{"compound": "Ti2MoAl", "space_group": "Fm-3m", "system": "(110) surface, 6.7 Å film", "method": "PBE", "electronic density of states near the Fermi level (within about 0.2 eV) [states/eV per atom]": 1.103}
{"compound": "WRe", "system": "(010) film, about 9 Å thick ({110} on the underlying cubic axes), with Ru for the outermost Re", "method": "PBEsol", "electronic density of states near the Fermi level (within about 0.2 eV) [states/eV per atom]": 1.285}
{"compound": "YCo2B2 (yttrium cobalt boride)", "space_group": "I4/mmm", "system": "(101) face, film 13.3 angstroms in thickness", "method": "PBEsol", "electronic density of states near the Fermi level (within about 0.2 eV) [states/eV per atom]": 0.469}
{"compound": "NbTaAsP", "space_group": "Imm2", "system": "(010) face, film 3.4 angstroms in thickness", "method": "PBEsol", "electronic density of states near the Fermi level (within about 0.2 eV) [states/eV per atom]": 0.699}
{"compound": "PtInGa", "space_group": "F-43m", "method": "WC", "electronic density of states near the Fermi level (within about 0.2 eV) [states/eV per atom]": 0.413, "mean carrier speed at the Fermi energy [10⁵ m/s]": 10.10}
{"compound": "potarite (HgPd)", "space_group": "P4/mmm", "method": "PBE", "electronic density of states near the Fermi level (within about 0.2 eV) [states/eV per atom]": 0.249, "mean carrier speed at the Fermi energy [10⁵ m/s]": 9.958}
{"compound": "TaC (tantalum carbide)", "space_group": "P6_3mc", "system": "(10-10) face, film 5.9 angstroms in thickness", "method": "PBEsol", "remark": "doubtful", "electronic density of states near the Fermi level (within about 0.2 eV) [states/eV per atom]": 0.509}
{"compound": "SnPbSe2Te", "space_group": "R3m", "method": "LDA", "electronic density of states near the Fermi level (within about 0.2 eV) [states/eV per atom]": 0.352}
{"compound": "Nb2MoCN2", "space_group": "P-6m2", "system": "(11-20) surface, 8.9 Å film", "method": "r2SCAN", "electronic density of states near the Fermi level (within about 0.2 eV) [states/eV per atom]": 0.451}
{"compound": "Mn2CoNi", "space_group": "P4/mmm", "system": "(110) surface, 8.1 Å film", "method": "BLYP", "electronic density of states near the Fermi level (within about 0.2 eV) [states/eV per atom]": 1.130, "spin polarization near EF [%]": 39.10, "highest spin moment of any atom [μB]": 3.456}
{"compound": "Ti2CrN3 (titanium chromium nitride)", "space_group": "P-3m1", "method": "PBEsol", "electronic density of states near the Fermi level (within about 0.2 eV) [states/eV per atom]": 0.484, "spin polarization near EF [%]": 15.36, "highest spin moment of any atom [μB]": 1.787}
{"compound": "Ta-Co compound Ta2Co", "space_group": "I4/mcm", "system": "(101) face, film 3.9 angstroms in thickness", "method": "PBE", "electronic density of states near the Fermi level (within about 0.2 eV) [states/eV per atom]": 1.305}
{"compound": "CuCrSe2 (copper chromium selenide)", "space_group": "R3m", "system": "(11-20) face, film 3.6 angstroms in thickness", "method": "r2SCAN", "electronic density of states near the Fermi level (within about 0.2 eV) [states/eV per atom]": 0.398, "spin polarization near EF [%]": 100, "highest spin moment of any atom [μB]": 3.246}
{"compound": "Rh-Al compound RhAl", "system": "(110) slab, around 8 angstroms thick, outermost aluminum swapped out for zirconium", "method": "PBE", "electronic density of states near the Fermi level (within about 0.2 eV) [states/eV per atom]": 0.614}
{"compound": "DyPtBi", "space_group": "F-43m", "method": "PBEsol", "electronic density of states near the Fermi level (within about 0.2 eV) [states/eV per atom]": 2.889, "mean carrier speed at the Fermi energy [10⁵ m/s]": 0.514, "spin polarization near EF [%]": -93.49, "highest spin moment of any atom [μB]": 4.701}
{"compound": "BaAl4", "space_group": "I4/mmm", "system": "(100) surface, 11.3 Å film", "method": "WC", "electronic density of states near the Fermi level (within about 0.2 eV) [states/eV per atom]": 0.427}
{"compound": "ordered NiP0.5As0.5", "space_group": "C2/m", "system": "(010) face, film 7.0 angstroms in thickness", "method": "PBEsol", "electronic density of states near the Fermi level (within about 0.2 eV) [states/eV per atom]": 0.472}
{"compound": "rock-salt BiY", "system": "(001) face, film 12.7 angstroms in thickness", "method": "r2SCAN+rVV10", "electronic density of states near the Fermi level (within about 0.2 eV) [states/eV per atom]": 0.087}
{"compound": "Pd", "space_group": "Fd-3m", "method": "r2SCAN", "electronic density of states near the Fermi level (within about 0.2 eV) [states/eV per atom]": 1.522}
{"compound": "HfTiC (hafnium titanium carbide)", "space_group": "Cmmm", "system": "(010) face, film 7.6 angstroms in thickness", "method": "r2SCAN", "electronic density of states near the Fermi level (within about 0.2 eV) [states/eV per atom]": 0.787}
{"compound": "TiPtSi2 (titanium platinum silicide)", "space_group": "Pmn2_1", "method": "WC", "electronic density of states near the Fermi level (within about 0.2 eV) [states/eV per atom]": 0.428}
{"compound": "Zr-Ta-Mo compound ZrTaMo", "space_group": "Cmmm", "system": "(010) face, film 6.9 angstroms in thickness", "method": "PBE", "electronic density of states near the Fermi level (within about 0.2 eV) [states/eV per atom]": 1.518}
{"compound": "FeB-type TiSi", "space_group": "Pnma", "system": "(100) surface, 13.1 Å film", "method": "r2SCAN", "electronic density of states near the Fermi level (within about 0.2 eV) [states/eV per atom]": 0.465}
{"compound": "C54 TiGe2", "space_group": "Fddd", "method": "rev-vdW-DF2", "electronic density of states near the Fermi level (within about 0.2 eV) [states/eV per atom]": 0.357}
{"compound": "Cu-Al compound CuAl5", "space_group": "P2/m", "system": "(001) face, film 20.0 angstroms in thickness", "method": "LDA", "electronic density of states near the Fermi level (within about 0.2 eV) [states/eV per atom]": 0.373}
{"compound": "WNbS3Se", "space_group": "C2/m", "system": "two-dimensional (2D) nanosheet, 1 ML", "method": "rev-vdW-DF2", "electronic density of states near the Fermi level (within about 0.2 eV) [states/eV per atom]": 0.577}
{"compound": "ordered W0.5Mo0.5", "system": "(001) slab, ~10 Å thick ({211} of the parent cubic lattice), outermost W replaced by Ge", "method": "r2SCAN", "electronic density of states near the Fermi level (within about 0.2 eV) [states/eV per atom]": 0.479}
{"compound": "Pd2Si (palladium silicide)", "space_group": "P-62m", "system": "(10-10) face, film 5.6 angstroms in thickness", "method": "PBEsol", "remark": "doubtful", "electronic density of states near the Fermi level (within about 0.2 eV) [states/eV per atom]": 0.303}
{"compound": "1T-TaS2", "space_group": "P-3m1", "system": "sheet, 2 layers", "method": "r2SCAN", "electronic density of states near the Fermi level (within about 0.2 eV) [states/eV per atom]": 0.467}
{"compound": "rock-salt NbC", "method": "r2SCAN", "electronic density of states near the Fermi level (within about 0.2 eV) [states/eV per atom]": 0.352, "mean carrier speed at the Fermi energy [10⁵ m/s]": 8.441}
{"compound": "orthorhombic NiGe", "system": "(100) face, film 10.5 angstroms in thickness", "method": "r2SCAN", "electronic density of states near the Fermi level (within about 0.2 eV) [states/eV per atom]": 0.398}
{"compound": "ZrPtGe2", "space_group": "Pmn21", "system": "(100) surface, 4.1 Å film", "method": "MS2", "electronic density of states near the Fermi level (within about 0.2 eV) [states/eV per atom]": 0.505}